First-principles data

Compound & Space group & System & Method & Result \\
\hline
TiS2 & P-3m1 & +3% biaxial strain in the (0001) plane, other dimensions held & PBE+D3(BJ) & average nearest-neighbor distance 2.435 Å; minimum distance from Ti to its nearest neighbors 2.435 Å; maximum first-shell Ti–neighbour separation r$_{max}$ 2.435 Å \\
BaYCu$_2$O$_5$ & P4/mmm & (001) in-plane biaxial strain of -2.25%, no out-of-plane cell relaxation & r²SCAN & average nearest-neighbor distance 2.056 Å; minimum distance from Cu to its nearest neighbors 1.915 Å; maximum first-shell Cu–neighbour separation r$_{max}$ 1.996 Å \\
PdSnSb$_2$ & R3m & - & GGA-PBEsol & E$_{form}$ 0.06 eV/atom \\
TaWNbP$_3$ & P3m1 & - & r²SCAN & D(E) averaged from about 0.2 eV below to about 0.2 eV above E$_F$ 0.340 states/eV per atom \\